Task: estimate the binary-encounter-Bethe (BEB) theory on Hartree-Fock orbitals with an ωB97M-V threshold result for gaseous TaBr (name: tantalum monobromide) (remark: not checked against measurements; its ionization threshold is unsure; Hartree-Fock's electronic state may differ from DFT's; a ground state's spin is unsure).
Answer: σ_max (total electron-impact ionization) 9.56 Å² and peak position of the electron-impact ionization cross section 56 eV

Task: estimate the binary-encounter-Bethe (BEB) theory on Hartree-Fock orbitals with an ωB97M-V threshold result for gaseous Ru(Me-amd)(CO)2 (name: dicarbonyl(N,N'-dimethylacetamidinato)ruthenium) (remark: not checked against measurements; Hartree-Fock's electronic state may differ from DFT's).
Answer: σ_max (total electron-impact ionization) 24.2 Å² and peak position of the electron-impact ionization cross section 82 eV

Q: What does binary-encounter-Bethe (BEB) theory on Hartree-Fock orbitals with an ωB97M-V threshold give for gaseous SbH2(NHMe) (name: dihydrido(methylamido)antimony) (remark: not checked against measurements)?
A: The σ_max (total electron-impact ionization) is 10.7 Å² and the peak position of the electron-impact ionization cross section is 64 eV.

Q: What does binary-encounter-Bethe (BEB) theory on Hartree-Fock orbitals with an ωB97M-V threshold give for gaseous CClBr2I (name: dibromochloroiodomethane) (remark: not checked against measurements)?
A: The σ_max (total electron-impact ionization) is 17.2 Å² and the peak position of the electron-impact ionization cross section is 64 eV.